Relaxed structures from a DFT study of SiMe3(NMe2) adsorbed on hydroxylated monoclinic ZrO2(-111), with 2.3 terminal OH, 2.3 bridging OH and 2.3 H2O per nm²

They can include metastable forms and reference structures, such as a clean host or a free molecule. Learned potentials proposed many of the starting structures, and made any amorphous part.

A slab (C5H39NO84SiZr36), relaxed in r2SCAN+rVV10 with the first 54 atoms held:
166
Lattice="11.9703 0 0 -4.9808 11.1149 0 0 0 32" pbc="T T F"
H 5.86 0.413 5.001
H 0.212 4.119 5
H 6.529 7.819 5
H 2.756 1.686 5.136
H 9.077 5.382 5.142
H 3.428 9.094 5.138
O 3.111 2.58 5.241
H 2.304 3.185 5.204
O -2.541 6.278 5.242
H 8.622 6.88 5.203
O 3.781 9.988 5.242
H 2.974 10.592 5.203
O 6.649 0.411 5.551
O 0.999 4.117 5.552
O 7.317 7.815 5.551
H 7.423 2.475 5.791
H 1.771 6.178 5.792
H -3.879 9.885 5.791
O 7.936 3.178 6.227
O 2.284 6.881 6.227
O -3.366 10.587 6.227
O 10.723 0.509 6.805
O 5.073 4.215 6.805
O -0.578 7.92 6.805
O 4.259 0.51 6.94
O -1.391 4.214 6.941
O 4.928 7.92 6.941
Zr 9.599 2.321 7.351
Zr 3.822 2.596 7.441
Zr 3.949 6.026 7.35
Zr -1.828 6.301 7.441
Zr -1.702 9.731 7.35
Zr 4.492 10.006 7.441
O 8.315 0.715 7.514
O 2.665 4.42 7.515
O -2.986 8.125 7.513
Zr 6.312 0.16 7.612
O 1.773 2 7.566
Zr 0.662 3.865 7.612
O 8.094 5.705 7.568
Zr 6.982 7.569 7.612
O 2.442 9.41 7.565
Zr 0.514 0.441 7.912
Zr 6.833 4.146 7.912
Zr 1.183 7.851 7.912
O 5.869 2.146 8.228
O 0.219 5.851 8.228
O 6.539 9.556 8.228
O -0.573 2.288 8.497
O 5.747 5.994 8.497
O 0.096 9.698 8.497
O 8.567 3.174 8.825
O 2.917 6.88 8.825
O -2.733 10.584 8.825
O 3.783 2.917 9.492
O -1.872 6.62 9.487
O 4.447 10.321 9.493
O 6.681 0.21 9.878
O 1.03 3.903 9.878
O 7.348 7.616 9.875
O 0.222 0.339 10.049
O 0.889 7.75 10.049
O 6.539 4.04 10.051
Zr 5.519 2.043 10.398
Zr -0.13 5.75 10.394
Zr 6.189 9.456 10.395
O 4.242 0.453 10.594
O -1.403 4.163 10.619
O 4.912 7.87 10.62
Zr -0.259 2.352 10.665
Zr 6.067 6.054 10.662
Zr 0.413 9.767 10.663
Zr 8.59 3.57 10.841
Zr 2.938 7.272 10.843
Zr -2.707 10.976 10.848
O 9.74 1.742 10.861
O 4.101 5.435 10.885
O -1.549 9.149 10.886
Zr 8.47 0.155 11.081
Zr 2.821 3.85 11.076
Zr -2.834 7.562 11.072
O 1.783 1.867 11.445
O 8.115 5.576 11.434
O 2.45 9.283 11.436
O 7.313 2.005 11.622
O 1.665 5.706 11.599
O -3.987 9.419 11.611
O 4.527 2.9 12.002
O -1.103 6.665 11.977
O 5.23 10.392 11.986
O -0.231 2.756 12.696
O 6.115 6.503 12.669
O 0.466 10.258 12.692
O 8.955 3.644 12.987
O 3.286 7.349 12.989
O -2.354 11.053 13.005
O 8.127 0.068 13.247
O 2.474 3.776 13.243
O -3.181 7.47 13.231
Zr 1.524 1.772 13.58
Zr 7.833 5.472 13.583
Zr 2.183 9.188 13.582
O 6.512 3.939 13.651
Zr 7.704 2.085 13.843
Zr 2.03 5.76 13.844
O 0.904 7.604 13.765
O 0.262 0.209 13.898
Zr -3.608 9.459 13.855
Zr 4.542 3.343 14.03
O 0.042 5.184 14.033
Zr -1.128 7.026 14.006
O 6.355 8.903 14.001
Zr 5.199 10.727 14.023
Zr 5.062 7.318 14.143
O 5.761 1.519 14.239
Zr -1.27 3.602 14.182
Zr -0.569 11.018 14.206
O 9.75 1.65 14.52
O 4.085 5.414 14.523
O -1.578 9.112 14.514
O 3.283 1.725 14.679
O -2.366 5.435 14.681
O 3.931 9.115 14.713
O 1.034 9.973 15.229
O 0.398 2.7 15.297
O 6.703 6.404 15.272
H 0.921 3.379 15.749
H 7.233 7.084 15.723
O 7.777 2.968 15.761
O 1.763 5.726 15.935
O -3.934 9.226 15.931
H 0.035 8.136 16.065
H 6.317 3.33 16.16
O 5.341 3.619 16.187
H 5.397 4.585 16.226
H 0.486 6.642 16.238
O -0.328 7.241 16.181
H 1.33 10.044 16.187
O 5.938 10.768 16.24
H 11.282 0.55 16.289
H 6.747 10.163 16.267
H 8.423 2.597 16.366
H 2.575 5.73 16.448
H -3.138 9.211 16.47
H -1.208 10.448 16.736
H 8.355 0.018 16.819
H 4.546 0.952 16.88
H 7.031 1.083 17.324
H 3.311 8.821 17.313
C 4.091 0.122 17.431
C 7.633 0.22 17.617
N 1.79 10.168 17.812
H 3.183 0.523 17.89
C 2.578 8.973 18.112
H 1.933 8.095 18.161
H 8.2 0.477 18.522
H -0.55 8.153 18.538
Si 0.288 10.492 18.681
H 3.127 9.058 19.061
C -0.401 8.89 19.33
H 5.884 1.562 19.702
H -1.373 9.078 19.793
C 5.558 0.588 20.074
H 0.243 8.446 20.093
H 4.637 0.745 20.64
H 6.317 0.223 20.771

A slab (C5H39NO84SiZr36), relaxed in r2SCAN+rVV10 with the first 54 atoms held:
166
Lattice="11.9703 0 0 -4.9808 11.1149 0 0 0 32" pbc="T T F"
H 5.86 0.413 5.001
H 0.212 4.119 5
H 6.529 7.819 5
H 2.756 1.686 5.136
H 9.077 5.382 5.142
H 3.428 9.094 5.138
O 3.111 2.58 5.241
H 2.304 3.185 5.204
O -2.541 6.278 5.242
H 8.622 6.88 5.203
O 3.781 9.988 5.242
H 2.974 10.592 5.203
O 6.649 0.411 5.551
O 0.999 4.117 5.552
O 7.317 7.815 5.551
H 7.423 2.475 5.791
H 1.771 6.178 5.792
H -3.879 9.885 5.791
O 7.936 3.178 6.227
O 2.284 6.881 6.227
O -3.366 10.587 6.227
O 10.723 0.509 6.805
O 5.073 4.215 6.805
O -0.578 7.92 6.805
O 4.259 0.51 6.94
O -1.391 4.214 6.941
O 4.928 7.92 6.941
Zr 9.599 2.321 7.351
Zr 3.822 2.596 7.441
Zr 3.949 6.026 7.35
Zr -1.828 6.301 7.441
Zr -1.702 9.731 7.35
Zr 4.492 10.006 7.441
O 8.315 0.715 7.514
O 2.665 4.42 7.515
O -2.986 8.125 7.513
Zr 6.312 0.16 7.612
O 1.773 2 7.566
Zr 0.662 3.865 7.612
O 8.094 5.705 7.568
Zr 6.982 7.569 7.612
O 2.442 9.41 7.565
Zr 0.514 0.441 7.912
Zr 6.833 4.146 7.912
Zr 1.183 7.851 7.912
O 5.869 2.146 8.228
O 0.219 5.851 8.228
O 6.539 9.556 8.228
O -0.573 2.288 8.497
O 5.747 5.994 8.497
O 0.096 9.698 8.497
O 8.567 3.174 8.825
O 2.917 6.88 8.825
O -2.733 10.584 8.825
O 3.77 2.89 9.493
O -1.879 6.599 9.498
O 4.441 10.299 9.493
O 6.673 0.198 9.879
O 1.022 3.904 9.88
O 7.345 7.608 9.882
O 0.222 0.332 10.048
O 6.541 4.039 10.047
O 0.89 7.743 10.049
Zr 5.515 2.042 10.399
Zr -0.138 5.751 10.409
Zr 6.189 9.45 10.4
O 4.249 0.458 10.665
Zr -0.256 2.343 10.659
O -1.402 4.162 10.662
Zr 6.064 6.05 10.659
O 4.919 7.867 10.663
Zr 0.412 9.753 10.663
O 9.735 1.733 10.834
Zr 8.589 3.556 10.843
O 4.084 5.441 10.832
Zr 2.937 7.26 10.846
O -1.567 9.145 10.835
Zr -2.711 10.964 10.847
Zr 8.471 0.146 11.073
Zr 2.819 3.856 11.075
Zr -2.825 7.556 11.088
O 1.788 1.856 11.449
O 8.108 5.562 11.449
O 2.456 9.268 11.448
O 7.308 1.996 11.612
O 1.658 5.703 11.615
O -3.99 9.406 11.617
O 4.574 3.015 11.982
O -1.079 6.712 12
O 5.242 10.414 11.983
O -0.254 2.69 12.688
O 6.064 6.391 12.69
O 0.403 10.088 12.694
O 8.906 3.599 12.995
O 3.258 7.307 13.002
O -2.389 11.017 13.01
O 8.12 0.041 13.228
O 2.466 3.747 13.229
O -3.19 7.447 13.247
Zr 1.497 1.75 13.59
Zr 7.821 5.451 13.588
Zr 2.165 9.158 13.59
O 0.244 0.186 13.945
O 5.654 1.472 13.935
Zr 7.668 2.02 13.851
Zr 2.015 5.721 13.869
Zr -3.632 9.43 13.863
Zr 4.51 3.302 14.024
O 6.572 3.885 13.964
O 0.012 5.167 13.955
O 0.924 7.588 13.982
O 6.331 8.876 13.951
Zr 5.18 10.706 14.027
Zr -1.13 7.011 14.067
Zr -1.276 3.577 14.16
Zr 5.044 7.281 14.158
Zr -0.6 10.994 14.177
O -1.587 9.074 14.55
O 9.707 1.678 14.559
O 4.07 5.381 14.559
O 3.261 1.699 14.687
O -2.399 5.375 14.682
O 3.933 9.096 14.692
O 1.134 10.192 15.222
O 0.4 2.73 15.271
O 6.719 6.436 15.275
H 1.638 10.945 15.592
H 0.918 3.458 15.671
H 7.231 7.154 15.69
O 7.301 1.654 15.915
O 1.688 5.308 15.917
O -3.997 9.158 15.929
O 5.883 10.727 16.247
H 11.236 0.504 16.314
H 6.01 2.663 16.274
O 5.223 3.286 16.254
H 5.609 4.171 16.331
H 0.292 6.212 16.268
O -0.515 6.796 16.256
H 6.684 10.113 16.272
H 8.106 1.641 16.442
H 2.501 5.282 16.43
H -3.219 9.176 16.493
H -1.314 10.204 16.547
H -0.295 7.547 16.872
H 4.774 0.283 17.288
C -1.108 10.8 17.445
H 2.152 8.139 17.501
H 3.04 0.373 17.607
H 1.589 9.799 17.587
C 1.615 8.858 18.131
H -2.726 7.936 18.315
N 0.258 8.377 18.395
H 0.91 6.401 18.686
Si -0.936 9.583 18.854
C -2.552 8.677 19.101
H 2.189 8.992 19.059
H -3.391 9.376 19.089
C 0.305 7.155 19.199
H -0.695 6.743 19.328
H -2.582 8.151 20.058
H 0.751 7.324 20.19
H 0.497 11.027 20.278
C -0.439 10.481 20.416
H 3.78 0.093 20.709
H -0.304 9.79 21.252

A slab (C5H39NO84SiZr36), relaxed in r2SCAN+rVV10 with the first 54 atoms held:
166
Lattice="11.9703 0 0 -4.9808 11.1149 0 0 0 32" pbc="T T F"
H 5.86 0.413 5.001
H 0.212 4.119 5
H 6.529 7.819 5
H 2.756 1.686 5.136
H 9.077 5.382 5.142
H 3.428 9.094 5.138
O 3.111 2.58 5.241
H 2.304 3.185 5.204
O -2.541 6.278 5.242
H 8.622 6.88 5.203
O 3.781 9.988 5.242
H 2.974 10.592 5.203
O 6.649 0.411 5.551
O 0.999 4.117 5.552
O 7.317 7.815 5.551
H 7.423 2.475 5.791
H 1.771 6.178 5.792
H -3.879 9.885 5.791
O 7.936 3.178 6.227
O 2.284 6.881 6.227
O -3.366 10.587 6.227
O 10.723 0.509 6.805
O 5.073 4.215 6.805
O -0.578 7.92 6.805
O 4.259 0.51 6.94
O -1.391 4.214 6.941
O 4.928 7.92 6.941
Zr 9.599 2.321 7.351
Zr 3.822 2.596 7.441
Zr 3.949 6.026 7.35
Zr -1.828 6.301 7.441
Zr -1.702 9.731 7.35
Zr 4.492 10.006 7.441
O 8.315 0.715 7.514
O 2.665 4.42 7.515
O -2.986 8.125 7.513
Zr 6.312 0.16 7.612
O 1.773 2 7.566
Zr 0.662 3.865 7.612
O 8.094 5.705 7.568
Zr 6.982 7.569 7.612
O 2.442 9.41 7.565
Zr 0.514 0.441 7.912
Zr 6.833 4.146 7.912
Zr 1.183 7.851 7.912
O 5.869 2.146 8.228
O 0.219 5.851 8.228
O 6.539 9.556 8.228
O -0.573 2.288 8.497
O 5.747 5.994 8.497
O 0.096 9.698 8.497
O 8.567 3.174 8.825
O 2.917 6.88 8.825
O -2.733 10.584 8.825
O 3.771 2.894 9.497
O -1.878 6.597 9.493
O 4.44 10.302 9.493
O 6.673 0.198 9.88
O 1.025 3.904 9.881
O 7.343 7.608 9.878
O 0.221 0.334 10.047
O 6.54 4.04 10.049
O 0.891 7.743 10.049
Zr 5.513 2.045 10.408
Zr -0.132 5.746 10.4
Zr 6.185 9.452 10.399
O 4.248 0.457 10.659
Zr -0.256 2.345 10.658
O -1.402 4.163 10.658
Zr 6.062 6.05 10.665
O 4.918 7.868 10.66
Zr 0.414 9.754 10.659
O 9.736 1.736 10.836
Zr 8.587 3.556 10.845
O 4.085 5.44 10.837
Zr 2.94 7.26 10.847
O -1.565 9.143 10.837
Zr -2.712 10.965 10.844
Zr 8.469 0.151 11.075
Zr 2.826 3.851 11.086
Zr -2.83 7.557 11.074
O 1.788 1.857 11.448
O 8.106 5.564 11.447
O 2.458 9.267 11.448
O 7.309 1.999 11.612
O 1.661 5.702 11.616
O -3.994 9.405 11.612
O 4.57 3.004 11.998
O -1.08 6.706 11.985
O 5.241 10.417 11.984
O -0.252 2.698 12.688
O 6.057 6.394 12.695
O 0.418 10.105 12.689
O 8.911 3.605 13.002
O 3.265 7.314 13.009
O -2.392 11.008 12.994
O 8.116 0.046 13.23
O 2.463 3.745 13.245
O -3.18 7.453 13.231
Zr 1.502 1.748 13.585
Zr 7.817 5.454 13.589
Zr 2.169 9.162 13.588
O 0.249 0.185 13.946
Zr 7.667 2.021 13.869
Zr 2.02 5.727 13.86
O 0.916 7.598 13.941
Zr -3.63 9.431 13.856
O 5.664 1.464 13.958
O 6.571 3.885 13.964
O 0.013 5.174 13.96
Zr -1.137 7.003 14.029
O 6.329 8.882 13.958
Zr 5.182 10.714 14.025
Zr 4.521 3.307 14.065
Zr -1.274 3.578 14.159
Zr 5.05 7.289 14.182
Zr -0.605 10.99 14.16
O 9.724 1.678 14.556
O 4.065 5.372 14.553
O -1.587 9.087 14.559
O 3.249 1.671 14.68
O -2.387 5.392 14.694
O 3.93 9.113 14.685
O 6.778 6.463 15.229
O 0.4 2.729 15.276
O 1.07 10.14 15.273
H 7.284 7.188 15.642
H 0.915 3.447 15.687
H 1.587 10.862 15.682
O 7.344 1.656 15.923
O 1.675 5.444 15.927
O -3.978 9.131 15.928
O 5.131 3.091 16.246
O -0.424 7.027 16.249
H 11.243 0.5 16.325
H 5.984 2.574 16.283
H 0.374 6.416 16.279
H -0.054 7.919 16.315
H 6.711 10.118 16.27
O 5.903 10.719 16.252
H 8.155 1.643 16.439
H 2.489 5.449 16.44
H -3.164 9.132 16.441
H 4.447 6.524 16.582
H 5.192 3.817 16.922
H 5.23 8.079 17.04
H 7.762 5.628 17.447
C 4.674 7.211 17.407
H 3.729 7.588 17.803
H 7.835 7.269 18.072
C 7.51 6.252 18.306
H 3.346 3.446 18.398
H 3.097 5.198 18.46
N 5.114 4.581 18.569
Si 5.684 6.248 18.662
H 5.59 2.566 18.921
C 3.695 4.376 18.859
H 6.971 3.668 18.959
C 5.921 3.561 19.235
H 8.088 5.915 19.17
H 3.498 4.319 19.939
H 5.841 3.61 20.331
C 5.375 6.963 20.365
H 5.718 8 20.412
H 4.312 6.96 20.619
H 5.908 6.406 21.139

A slab (C5H39NO84SiZr36), relaxed in r2SCAN+rVV10 with the first 54 atoms held:
166
Lattice="11.9703 0 0 -4.9808 11.1149 0 0 0 32" pbc="T T F"
H 5.86 0.413 5.001
H 0.212 4.119 5
H 6.529 7.819 5
H 2.756 1.686 5.136
H 9.077 5.382 5.142
H 3.428 9.094 5.138
O 3.111 2.58 5.241
H 2.304 3.185 5.204
O -2.541 6.278 5.242
H 8.622 6.88 5.203
O 3.781 9.988 5.242
H 2.974 10.592 5.203
O 6.649 0.411 5.551
O 0.999 4.117 5.552
O 7.317 7.815 5.551
H 7.423 2.475 5.791
H 1.771 6.178 5.792
H -3.879 9.885 5.791
O 7.936 3.178 6.227
O 2.284 6.881 6.227
O -3.366 10.587 6.227
O 10.723 0.509 6.805
O 5.073 4.215 6.805
O -0.578 7.92 6.805
O 4.259 0.51 6.94
O -1.391 4.214 6.941
O 4.928 7.92 6.941
Zr 9.599 2.321 7.351
Zr 3.822 2.596 7.441
Zr 3.949 6.026 7.35
Zr -1.828 6.301 7.441
Zr -1.702 9.731 7.35
Zr 4.492 10.006 7.441
O 8.315 0.715 7.514
O 2.665 4.42 7.515
O -2.986 8.125 7.513
Zr 6.312 0.16 7.612
O 1.773 2 7.566
Zr 0.662 3.865 7.612
O 8.094 5.705 7.568
Zr 6.982 7.569 7.612
O 2.442 9.41 7.565
Zr 0.514 0.441 7.912
Zr 6.833 4.146 7.912
Zr 1.183 7.851 7.912
O 5.869 2.146 8.228
O 0.219 5.851 8.228
O 6.539 9.556 8.228
O -0.573 2.288 8.497
O 5.747 5.994 8.497
O 0.096 9.698 8.497
O 8.567 3.174 8.825
O 2.917 6.88 8.825
O -2.733 10.584 8.825
O 3.778 2.913 9.487
O -1.873 6.616 9.493
O 4.452 10.327 9.492
O 6.681 0.197 9.878
O 1.027 3.911 9.875
O 7.35 7.62 9.878
O 6.539 4.045 10.048
O 0.891 7.749 10.049
O 0.219 0.334 10.051
Zr 5.52 2.044 10.393
Zr -0.132 5.75 10.396
Zr 6.188 9.452 10.398
O 4.247 0.458 10.621
O -1.409 4.164 10.62
O 4.911 7.863 10.595
Zr -0.254 2.349 10.661
Zr 6.063 6.062 10.663
Zr 0.41 9.761 10.665
Zr 8.588 3.566 10.843
Zr 2.943 7.27 10.848
Zr -2.711 10.979 10.841
O 9.751 1.73 10.885
O 4.101 5.444 10.885
O -1.561 9.151 10.861
Zr 8.471 0.144 11.077
Zr 2.816 3.856 11.072
Zr -2.831 7.565 11.081
O 1.795 1.87 11.435
O 8.099 5.577 11.436
O 2.452 9.275 11.445
O 7.314 2 11.6
O 1.663 5.713 11.611
O -3.988 9.415 11.622
O 4.547 2.96 11.977
O -1.09 6.686 11.986
O 5.197 10.309 12.003
O -0.206 2.796 12.669
O 6.115 6.551 12.692
O 0.437 10.164 12.697
O 8.936 3.643 12.989
O 3.295 7.346 13.006
O -2.347 11.052 12.988
O 8.124 0.069 13.244
O 2.469 3.764 13.231
O -3.175 7.477 13.247
Zr 1.512 1.766 13.583
Zr 7.832 5.482 13.582
Zr 2.192 9.18 13.582
O 0.191 0.233 13.653
Zr 7.68 2.053 13.843
O 6.554 3.898 13.766
Zr -3.598 9.493 13.843
Zr 2.041 5.753 13.855
O 0.931 7.617 13.9
O 5.692 1.478 14.033
Zr 4.521 3.319 14.006
O 0.033 5.197 13.999
Zr -1.122 7.021 14.023
Zr 5.21 10.751 14.031
Zr -1.258 3.612 14.143
Zr 5.08 7.311 14.206
O 6.429 8.927 14.237
Zr -0.601 11.01 14.183
O 9.734 1.708 14.523
O 4.071 5.404 14.514
O -1.552 9.059 14.521
O 3.283 1.729 14.681
O -2.39 5.409 14.713
O 3.951 9.132 14.682
O 6.683 6.268 15.23
O 0.383 2.699 15.272
O 1.067 10.108 15.298
H 0.912 3.379 15.722
O -3.527 10.372 15.763
H 1.59 10.787 15.75
O 7.413 2.021 15.935
O 1.712 5.516 15.931
H 5.685 4.426 16.063
H 11.046 0.878 16.226
H 6.136 2.932 16.237
O 5.322 3.531 16.179
H 6.975 6.334 16.189
O -0.386 7.059 16.241
H 6.984 10.737 16.161
O 6.008 11.026 16.188
H 0.422 6.452 16.267
H -0.023 7.955 16.292
H 8.225 2.025 16.448
H -2.884 9.999 16.37
H 2.506 5.503 16.472
H 4.436 6.684 16.737
H -2.984 7.467 16.832
H 5.151 8.324 16.924
H 8.985 5.152 17.308
H 7.639 8.495 17.347
C 4.723 7.465 17.454
C 8.26 7.644 17.633
N 7.429 6.454 17.817
H 3.801 7.822 17.92
H 7.624 4.382 18.144
C 8.247 5.277 18.106
H 5.132 4.373 18.523
H -3.148 7.906 18.54
Si 5.92 6.73 18.692
H 8.79 5.365 19.058
C 5.272 5.104 19.324
H 4.299 5.264 19.796
H 6.485 8.912 19.752
H 5.931 4.665 20.076
C 6.181 7.925 20.105
H 5.256 8.05 20.672
H 6.946 7.565 20.797
